First-principles data

With LAK on r2SCAN geometries, we obtain for an O atom (bonded to 2 In and 1 Ga; 2.04 Å from the defect) at interstitial H (charge -1; as a hydroxyl; nearest metals Ga at 2.4 Å, In at 2.8 Å, In at 2.9 Å, In at 3.1 Å and Ga at 3.1 Å) in a-In–Ga–Zn–O with cation ratio In:Ga:Zn = 3:2:1 (remark: such values missed their lab check; a learned potential made the glass; metals trap two of the electrons, and in HSE06 such forms are almost never as stable as charge +1; includes a lasting rearrangement of the glass) a ¹⁷O quadrupole coupling constant (C_Q) of 4.70 MHz.
With scalar-relativistic ωB97M-V, we obtain for an isolated pair of neutral Ba and Lu atoms (lowest electronic state found, relative to the separate atoms) (remark: not checked against measurements) an E_int at R = 0.4 Å of 8441.8 eV, an E_int at R = 0.45 Å of 5809.6 eV, an E_int at R = 0.5 Å of 4133.4 eV, an E_int at R = 0.6 Å of 2247.1 eV, an E_int at R = 0.7 Å of 1277.6 eV and an E_int at R = 0.8 Å of 756.4 eV.
Calculations on the etch step (*Si)2(*SiF)SiF → (*Si)2SiF2 + *Si (F moving from its neighbour; once the site has reacted with 1 F2) on clean silicon (100) surface with buckled Si-Si dimers and p(2×2) periodicity (1.18 nm² supercell) with rev-vdW-DF2//r2SCAN+rVV10 (remark: not checked against measurements; other bonds change too) yield a reaction energy (to the product, at the best site found) of 1.29 eV.
With DFT (r2SCAN), we obtain for an interstitial O2 molecule in amorphous InGaZnO4 (cooled at 270 K/ps) (mean over sites beside voids) (remark: a learned potential made the glass; not checked against measurements, and a related check on crystals missed) a U_eff of 0.36 eV.
Calculations on TiBr4 adsorbed on bare Ir(111) (coverage 0.98 per nm², intact) with r2SCAN+rVV10 yield a net atoms-in-molecules (Bader) charge on the adsorbate of 0.02 e and a work function change upon adsorption of -0.16 eV.
With ωB97M-V//PBE0-D3(BJ), we obtain for the gas-phase reaction AsH2(tBu) → AsH3 + Me2C=CH2 (remark: not checked against measurements) a molar enthalpy of reaction, Δ_rH_m, at 298 K of 80.5 kJ mol⁻¹, a reaction Gibbs energy, Δ_rG, at T = 298 K and p = 1 bar of 33 kJ mol⁻¹, a reaction Gibbs energy, Δ_rG, at T = 500 K and p = 1 bar of 2 kJ mol⁻¹ and a reaction Gibbs energy, Δ_rG, at T = 700 K and p = 1 bar of -29 kJ mol⁻¹.
Calculations on the P21/c monoclinic phase of HfO2 with La dopants at 6.25% of cation sites and charge-neutralizing O vacancies at 1.56% of sites (fully relaxed Hf30La2O63 supercell, one special quasi-random structure) with HSE06 on r2SCAN+rVV10 geometries (remark: not checked against measurements) yield a calculated VBM–CBM gap (counting any defect levels) of 5.14 eV.
Calculations on vacancy-compensated Bi-doped Pca2₁ Hf0.5Zr0.5O2, Bi on 12.5% of cation sites and vacancies on 3.12% of O sites (fully relaxed Hf14Zr14Bi4O62 supercell, one special quasi-random structure) with DFT (r2SCAN) (remark: not checked against measurements) yield a calculated VBM–CBM gap (counting any defect levels) of 3.01 eV.